DFT results

crystal	symmetry	case	functional	remark	result
LiBiBr4	-	freestanding sheet	LDA	doubtful	hole effective mass mh* harmonically averaged over directions 1.262 mₑ
ordered CuAl0.25Ga0.75O2	P-3m1	-	PBEsol	doubtful	hole effective mass mh* harmonically averaged over directions 1.768 mₑ
HfSi3C4	P-4m2	-	GFN1-xTB (tight binding)	doubtful	hole effective mass mh* harmonically averaged over directions 1.728 mₑ
Al8P7As	R3m	+0.75% biaxial strain in the (0001) plane	PBE	-	hole effective mass mh* harmonically averaged over directions 0.411 mₑ; energy relative to the unstrained structure 1.273 meV/atom; mean in-plane stress σ∥ (positive = tensile) 1.322 GPa